Calculated properties

(116)-oriented BaRh2Sn2 surface (I4/mmm)
functional: GGA-PBEsol
surface energy σ: 1.0 J/m²

rubidium tetrathiophosphate (Rb3PS4) (Pnma)
functional: HSE06
computed band-gap energy: 4.1 eV

BaPbTi2O6 (I4mm)
functional: HSE06
computed band-gap energy: 3.2 eV

(110)-oriented CuAg5 surface (P4/mmm)
functional: r²SCAN
workfunction: 4.3 eV

CuHg2AlS4 (I-4)
functional: r²SCAN
formation energy from the elements: -0.6 eV per atom

Ca2Pt3O8 (R-3m)
functional: r²SCAN
formation energy from the elements: -1.5 eV per atom

InTe3 (P1)
functional: r²SCAN
computed band-gap energy: 0.7 eV

Ag16RhSn7Te8S16 (P1)
functional: r2SCAN+rVV10
ρ_calc: 5.61 g/cm3
energy above the convex hull of competing phases: 104 meV atom⁻¹
cohesive energy per atom: 3.34 eV per atom
Fermi-level density of states: 0.00 per eV per atom

CaAg (Cmcm), (010) surface
functional: RPBE
RPBE molecular adsorption energy of N2: -0.15 eV

ScGaN2 (Pna21)
functional: HSE06
n-type Fermi surface complexity factor Nv*K* from HSE06: 2.9
me* (HSE06, lightest direction): 0.75 m_0
maximum eigenvalue of the electron effective mass tensor at the HSE06 level: 2.11 m_0
minimum vertical separation between the two lowest conduction bands near the CBM (HSE06): 0.01 eV
assured Nv*K* for electrons (HSE06): 2.7
assured electron density-of-states effective mass (HSE06): 1.97 m_0

K6PdGe2 (R-3m)
functional: r²SCAN
volume: 36 A^3/atom

TiAg15 (Pmmm)
functional: r²SCAN
formation energy from the elements: 0.0 eV per atom